1. L10 NiPt (P4/mmm), neutral H interstitial, Pt-rich limit, 32-atom supercell: MACE-MPA-0 (machine-learned potential) defect formation energy 0.18 eV
2. trigonal TaWSSe3 (P3m1), neutral Se vacancy (site 2 of 3), vs. pure elements, 24 atoms/cell: PET-OMAD-S (machine-learned potential) (remark: doubtful: it includes the strain energy of another functional's geometry) defect formation energy 2.72 eV
3. rhombohedral Mo3C2P (R32), neutral Mo vacancy, vs. pure elements, 24 atoms/cell: GGA-PBEsol (remark: doubtful: it includes the strain energy of another functional's geometry) defect formation energy 4.49 eV
4. orthorhombic SnSiGe2 (Pmm2), neutral antisite Si on the Ge sublattice (next to 2 Ge and 2 Si), vs. pure elements, 32 atoms/cell: GGA-PBEsol (remark: doubtful) defect formation energy 0.06 eV
5. rhombohedral Hf3ZrMo8 (R3m), neutral Mo vacancy (site 2 of 4), vs. pure elements, 36 atoms/cell: PET-OMAD-S (machine-learned potential) defect formation energy 2.78 eV
6. zinc-blende InAs (F-43m), neutral interstitial In, In-rich limit, 32-atom supercell: GGA-PBE defect formation energy 2.49 eV
7. trigonal SrMg2CS (P3m1), neutral interstitial S, vs. pure elements, 30 atoms/cell: LDA (remark: doubtful: it includes the strain energy of another functional's geometry) defect formation energy -0.79 eV
8. W3MoSi8 (Pmmm), neutral W vacancy (site 1 of 2), 24-atom cell, from the pure elements: GGA-PBE defect formation energy 3.17 eV
9. TaTi3Si4 (Pmmm), neutral Si vacancy (site 1 of 2), 32-atom cell, from the pure elements: GGA-PBE (remark: doubtful: it includes the strain energy of another functional's geometry) defect formation energy 1.95 eV
10. orthorhombic CdInAlO4 (Imma), neutral interstitial Al, vs. pure elements, 28 atoms/cell: PET-OMat-S+D3(BJ) (machine-learned potential) defect formation energy 0.84 eV
11. trigonal VSiC2 (P3m1), neutral Si vacancy (site 1 of 2), vs. pure elements, 32 atoms/cell: LAK (remark: doubtful: it includes the strain energy of another functional's geometry) defect formation energy 5.89 eV
12. Pb2SSe (R-3m), neutral Pb vacancy, 28-atom cell, from the pure elements: LDA (remark: doubtful: it includes the strain energy of another functional's geometry) defect formation energy 2.17 eV
13. orthorhombic Nb2CN (Imma), neutral antisite N on the C sublattice (site 2 of 2), vs. pure elements, 32 atoms/cell: SCAN (remark: doubtful: it includes the strain energy of another functional's geometry) defect formation energy -1.05 eV
14. GeSi2 (P3m1), neutral Si vacancy (site 3 of 8), 48-atom cell, Ge-rich: GGA-PBEsol (remark: doubtful: it includes the strain energy of another functional's geometry) defect formation energy 2.86 eV
15. monoclinic Hf2MoWO10 (Cm), neutral O vacancy (site 7 of 8), vs. pure elements, 28 atoms/cell: GGA-PBEsol defect formation energy 3.27 eV
16. orthorhombic LiCl (Immm), neutral Cl vacancy, -2% biaxial (110) strain, 32-atom supercell, Li-rich conditions: r²SCAN (remark: doubtful: it includes the strain energy of another functional's geometry) defect formation energy 0.83 eV